DFT results

r2SCAN+rVV10 gives the band of the O-H stretch of OH bonded to two Hf (one mode per cell) at the reacting site after the step O-H* + O-MoO2Cl* → (O)2MoO2* + HCl (earlier: MoO2Cl2 binds at O-H and loses Cl as HCl) on hydroxylated monoclinic HfO2(-111), with 2.3 terminal OH and 2.3 bridging OH per nm² (1.3 nm² cell) (remark: other bonds also changed, which the equation doesn't show; the product may have lower forms) an average length of the stretching bonds of 0.960 Å and a Cartesian spring constant between the bonded atoms along the internuclear axis of 50.5 eV/Å².

r2SCAN+rVV10 gives the band of the symmetric Ru-C stretch of CH bonded to two C and Ru (one mode per cell) at the reacting site after the step RuCp2 → C10H9Ru* + H* (RuCp2 dissociates at a C-H bond of a ring) on pristine Ru(0001) (cell area 1.0 nm²) (remark: the product may have lower forms) an average length of the stretching bonds of 2.188 Å, a Cartesian spring constant between the bonded atoms along the internuclear axis of 5.9 eV/Å² and a participation of the named motion in the band of 59 %.

GGA-PBEsol gives the band of the O-H stretch of OH bonded to Hf (the 2nd highest in wavenumber of 3 such; one mode per cell) at the reacting site before the step Hf-O-H* + Hf(NMe2)4 → Hf-O-Hf(NMe2)3* + HNMe2 (earlier: HfCl4 binds at O-H and loses Cl as HCl, then H2O replaces the grafted group's Cl with OH, releasing HCl (three times)) on (101) surface of α-cristobalite SiO2 with 4.9 Q³ silanols/nm² (cell area 1.6 nm²) an average length of the stretching bonds of 0.969 Å.

GGA-PBEsol predicts that the band of the Si-N stretch of NH bonded to Ru and Si (one mode per cell) at the reacting site after the step N-H* + Ru(EtCp)(dmpd) → N-Ru(EtCp)* + Hdmpd (dmpd = 2,4-dimethylpentadienyl) on NH2/NH-terminated β-Si3N4(0001) (6.0 NH2 nm⁻², 6.0 NH nm⁻²) (cell area 1.5 nm²) (remark: the product may have lower forms) has an average length of the stretching bonds of 1.713 Å.

rev-vdW-DF2 gives the band of the O-H stretch of hydrogen-bonded OH bonded to Sn (one mode per cell) at the reacting site after the step O-SnMe3* + H2O → O-SnMe2(OH)* + CH4 (earlier: SnMe4 binds at O-H and loses Me as CH4) on a-InGaZnO4 surface at a coverage of 6.9 OH/nm² (cell area 1.2 nm²) (remark: one small patch, and a learned potential made the glass; the product may have lower forms) an average length of the stretching bonds of 0.995 Å.

GGA-PBEsol gives the band of the antisymmetric Si-Cl stretch of Cl bonded to Si (2 modes per cell) at the reacting site after the step SiHCl3(g) → SiCl3* + H* (at the two atoms of one dimer (bare Si and bare Ge)) on pristine Si(001)(2×1) (cell area 2.4 nm²) (remark: the product may have lower forms) an average length of the stretching bonds of 2.053 Å.

GGA-PBEsol gives the band of the symmetric C-H stretch of CH2 bonded to C and Zn (one mode per cell) at the reacting site after the step ZnEt2 → ZnEt* + Et* on bare Ir(111) (1.0 nm² cell) (remark: the product may have lower forms) an average length of the stretching bonds of 1.105 Å.